Task: estimate the HSE06 result for AsKLiNa (P2$_1$/m).
Answer: theoretical minimum direct energy gap 1.01 eV

Q: What does r²SCAN+U give for MnO$_3$Ti-II?
A: The rigidity modulus is 76 GPa and the modulus of elasticity is 198 GPa.

Q: What does r²SCAN+U give for HfO$_8$SrV$_2$ (P2$_1$/c)?
A: The theoretical VBM–CBM gap is 3.13 eV.

Task: estimate the r²SCAN result for beta-BeH$_2$O$_2$.
Answer: magnetic moment per atom 0.00 μB per atom

Q: What does r²SCAN give for CaO$_6$Ta$_2$ (P4$_2$/mnm)?
A: The incompressibility is 189 GPa.

Task: estimate the r²SCAN result for Cu$_8$Mg$_3$Sn (R3m).
Answer: incompressibility 110 GPa

Q: What does r²SCAN+rVV10 give for ordered In$_{0.5}$Ga$_{0.5}$ (100) (P4/mmm)?
A: The γ$_{surf}$ is 0.57 J m⁻².

Task: estimate the r²SCAN+rVV10 result for Fe2HfGe (Fm-3m).
Answer: ΔH$_f$ -0.18 eV/atom

Task: estimate the r²SCAN result for Ca4BiSb3 (Pm-3m).
Answer: volume 33.1 Å³ per atom

Task: estimate the r²SCAN+rVV10 result for BeGeAs2 (I-42d).
Answer: incompressibility 79 GPa

Task: estimate the r²SCAN+rVV10 result for CdCsTe$_2$ (011) (P2$_1$/c).
Answer: work function Φ 3.45 eV

Task: estimate the r²SCAN+U result for O$_5$Ti$_3$ (C2/m).
Answer: largest atomic magnetic moment 0.53 Bohr magnetons and magnetization 0.00 T

Q: What does r²SCAN give for Ti5ReOs4 (R-3m)?
A: The density ρ is 13.44 g/cm3, the energy above the convex hull of competing phases is 5 meV/atom, the cohesion energy is 7.04 eV/atom and the D(E$_F$) is 0.28 per eV per atom.

Q: What does r²SCAN, for the best-conducting or the mean polarisation give for GaGe$_2$Mg$_6$ (P$\bar{6}$2m) (remark: above a zero of ε1 at 1.26 eV that is too damped to count)?
A: The E$_{pl}$ of the lowest plasmon mode (best-conducting or average polarization) is 13.54 eV.

Q: What does r²SCAN+rVV10 give for NbO$_3$Rb (R3m) (spin-restricted)?
A: The theoretical VBM–CBM gap is 2.90 eV.

Task: estimate the r²SCAN+DMFT at 600 K with a fixed double counting result for ThMnB4 (Pbam) (double counting: fixed, bands: r2scan, kelvin: 600) (remark: with mostly assumed scattering).
Answer: κ$_{el}$ (DMFT, PM phase, T = 600 K) 9.7 W/m-K